## CuPt-ordered InGaAs2 [R3m], +4.5% biaxial strain in the (0001) plane
DFT (PBE) results
remark: doubtful: the gap is so narrow that the bands may be crossed or inverted
theoretical bandgap energy: 0.08 eV
experiment: Ga0.5In0.5As (alloy, F-43m): band gap 0.72 eV (polycrystal, 300 K, direct, n = 5e16 to 2.5e18 cm-3, photoconductivity)

## tetragonal Ba₂ZrPbO₆ [P4/mmm]
DFT (PBE) results
theoretical bandgap energy: 0.56 eV

## rhombohedral BaTiO₃
DFT (r2SCAN) results
theoretical bandgap energy: 2.87 eV
experiment: BaTiO3 (perovskite): band gap 3.2 eV (approximate, undoped)

## orthorhombic KLaZr₂O₆ [Amm2]
HSE06@PBE results
theoretical bandgap energy: 5.15 eV

## tetragonal Sn₂HF [P4̄m2], at 6 GPa
DFT-LDA results
theoretical bandgap energy: 0.00 eV

## monoclinic HfZr₂TiSi₄ [Pm]
DFT (PBE) results
theoretical bandgap energy: 0.00 eV

## orthorhombic W₃MoSe₈ [Pmm2], +3.6% uniaxial strain along [010], other dimensions held
HSE06@PBE results
theoretical bandgap energy: 1.43 eV

## Pb2ZrSnO6 [P4/mmm]
PBE0@PBE results
theoretical bandgap energy: 4.26 eV

## layered hexagonal AlN, +2.4% uniaxial strain along [0001], other dimensions held
GW (G₀W₀@PBE) results
theoretical bandgap energy: 4.45 eV
experiment: unstrained AlN (P63mc): band gap 6.28 eV

## WMoSe4, sheet
HSE06@PBE results
theoretical bandgap energy: 2.00 eV

## tetragonal HfTiO₄ [I4̄m2], -1% uniaxial strain along [001]
DFT (PBE) results
theoretical bandgap energy: 2.20 eV
experiment: HfTiO4 (orthorhombic, Pbcn): optical gap 3.42 eV (film, annealed, indirect allowed transition, XPS Hf:Ti 0.38:0.62, optical absorption)

## wurtzite CdS [P63mc], +2% biaxial strain in the (10-10) plane
vdW-DF-cx results
theoretical bandgap energy: 1.08 eV
experiment: unstrained CdS (wurtzite, P63mc): band gap 2.5 eV

## orthorhombic La₃TaO₇ [Cmmm], -0.5% biaxial strain in the (001) plane
HSE06@PBE results
theoretical bandgap energy: 5.27 eV
experiment: unstrained La3TaO7 (orthorhombic weberite, Cmcm): band gap 4.6 eV

## GeSb₂Se₄, free-standing 2D crystal, -1.6% biaxial strain in its plane
vdW-DF-cx results
theoretical bandgap energy: 0.30 eV

## tetragonal Au₂ZnSiSe₄ [I4̄]
hybrid DFT (HSE06) results
theoretical bandgap energy: 0.84 eV

## WMoO6 [Imma], +3.6% uniaxial strain along [001]
HSE06@PBE results
theoretical bandgap energy: 1.81 eV

## cubic C [Fd3̄m]
WC results
theoretical bandgap energy: 4.07 eV
experiment: band gap 5.5 eV (diamond, bulk)

## GeI2, sheet
HSE06@PBE results
theoretical bandgap energy: 2.80 eV

## FeCo4 [I4/mmm], -1% uniaxial strain along [100]
DFT (PBE) results
theoretical bandgap energy: 0.00 eV

## Mg2SnSiN4 [I-4]
PBE0@PBE results
theoretical bandgap energy: 4.04 eV

## monoclinic HfSSe [Cm]
PBE0 results
theoretical bandgap energy: 1.47 eV

## rhombohedral PbSiSe₃ [R3m], +1.6% biaxial strain in the (0001) plane, other dimensions held
DFT-LDA results
theoretical bandgap energy: 0.00 eV

## trigonal YScInN₃ [P3̄m1], P-3m1 order with 33% unlike pairs
LAK results
theoretical bandgap energy: 1.48 eV

## orthorhombic YGdCuO₄ [Cmcm], on the lattice of LaGdCuO4
DFT (r2SCAN) results
theoretical bandgap energy: 0.00 eV

## MoSi2-type OsAl₂, -1.6% biaxial strain in the (001) plane
HSE06+D3(BJ)+SOC results
remark: doubtful: the step to a band edge, which was taken from another method's bands, may not hold here
theoretical bandgap energy: 1.20 eV

## CuCoNi2 [F-43m]
DFT (r2SCAN) results
theoretical bandgap energy: 0.00 eV

## zinc-blende ZnS [F4̄3m]
PBE0@PBE results
theoretical bandgap energy: 4.14 eV
experiment: band gap 3.6 eV (sphalerite)

## orthorhombic In₂Ga₂AlN₅ [C222₁], +1% uniaxial strain along [010], other dimensions held
HSE06@PBE results
theoretical bandgap energy: 1.58 eV

## trigonal Ga₅Al₃As₈ [P3m1], P3m1 order with 25% unlike pairs
HSE06@PBE results
theoretical bandgap energy: 1.27 eV

## MoSTe [P-3m1]
PBE+D3(BJ) results
remark: doubtful: the gap is so narrow that the bands may be crossed or inverted
theoretical bandgap energy: 0.03 eV

## hexagonal TiSiO₄ [P6̄m2]
hybrid DFT (HSE06) results
theoretical bandgap energy: 5.45 eV

## monoclinic Si₂CO₆ [C2]
DFT (r2SCAN) results
theoretical bandgap energy: 7.09 eV